compound  space group  case  method  remark  result  experiment
Bi2 Br3 Cl3 S3 Se5 W4  P3, #143  -  DFT (r2SCAN)  -  net magnetic moment μ 0.0 μB per atom  -
Cu2 Ni3 Pt13  P$\bar{3}$1m, #162  -  DFT (r2SCAN)  -  net magnetic moment μ 0.2 μB per atom  -
BaAu2SiSe4  I222  interstitial H  the study of a defect (r2SCAN+rVV10, against HSE06's band edges)  -  defect formation energy at mid-gap under the most favorable growth conditions 1.01 eV  -
Dy10 O34 Si9 Ti1  Cm, #8  -  derived from HSE06, and from the study of self-trapping (r2SCAN, with the carrier's self-interaction removed), with any spin-orbit correction  4f levels left out  computed bandgap with any SOC correction, minus the depth of the hole polaron level 1.66 eV  -
Al6 Mg1 Zr7  P$\bar{6}$m2, #187  -  DFT (r2SCAN)  -  net magnetic moment μ 0.0 μB per atom  -
Mo3 Re2 W3 Zr4  P$\bar{6}$m2, #187  (11$\bar{2}$1) face  DFT (r2SCAN)  -  surface energy σ 3.0 J/m²  -
Al2 C3 Mg1 Si1  P2$_1$/c, #14  -  HSEsol  -  net magnetic moment μ 0.0 μB per atom  -
MgZn2BeTe4  Pmn21  -  hybrid DFT (HSE06)  -  computed band gap 2.7 eV  -
Be1 O4 Sr3  R$\bar{3}$c, #167  -  r2SCAN+rVV10  -  shear modulus G 53 GPa; Young modulus 134 GPa  -
TaPt2  Cmcm  (001) surface  DFT (r2SCAN)  -  surface energy σ 2.0 J/m²  -
Te3 Th1 Tl2  P2$_1$/m, #11  -  r2SCAN+rVV10  -  net magnetic moment μ 0.0 μB per atom  -
RaZn3Se4  P3121  -  hybrid DFT (HSE06)  -  computed lowest direct bandgap 2.22 eV; computed band-gap energy (incl. SOC) 2.07 eV  -
C4 Rb1 Se8 Ta8  P$\bar{3}$m1, #164  -  DFT (r2SCAN)  -  shear modulus G 24 GPa; Young modulus 61 GPa  -
Cd1 Te4 Ti1 Tl2  I$\bar{4}$2m, #121  -  hybrid DFT (HSE06)  -  computed lowest direct bandgap 1.64 eV; computed band-gap energy (incl. SOC) 1.15 eV  -
As7 Cl3  P$\bar{3}$, #147  -  r2SCAN+rVV10  -  shear modulus G 12 GPa; Young modulus 29 GPa  -
Co1 Si1 Sr1  P4/nmm, #129  elements: metals  DFT (PBEsol)  -  E$_{form}$ of the lowest-energy stoichiometric antisite pair 3.28 eV  -
As2 Cd2 Te1  P222$_1$, #17  -  hybrid DFT (HSE06)  -  computed band gap 1.4 eV  -
Hg4 Ir4 O13  F$\bar{4}$3m, #216  -  DFT (r2SCAN)  -  computed band gap 0.0 eV  -
Ga1 Nb3 Si5  C2, #5  (20$\bar{1}$) face  DFT (r2SCAN)  -  surface energy σ 2.0 J/m²  -
Li2SrGeO4  I-42m  -  DFT (r2SCAN)  -  mean atomic volume 12 Å3/atom  -
As2 Ba1 O1 Ti2  P4/mmm, #123  -  DFT (r2SCAN)  -  maximum magnetic moment on an individual atom 0.51 μ_B; μ_0M_s 0.00 T; magnitude of the spin polarisation P at the Fermi energy 0.00 %; energy of the lowest non-ferromagnetic order relative to the ferromagnetic state -28 meV per magnetic atom  -
In1 Ir2 La1 N1  Cmcm, #63  -  DFT (r2SCAN)  -  density 11.67 g cm⁻³; decomposition energy ΔE$_d$ (compound minus competing phases) 199 meV per atom; cohesive energy (E$_{coh}$) 5.58 eV atom⁻¹; DOS at the Fermi level 0.37 per eV per atom  -
BiReO4  Cmcm  -  DFT (r2SCAN)  -  incompressibility 148 GPa  -
thallium gallium diselenide  I4/mcm, #140  -  hybrid DFT (HSE06)  -  computed band gap 0.9 eV  TlGaSe2 (monoclinic, C2/c): band gap 1.95 eV (indirect)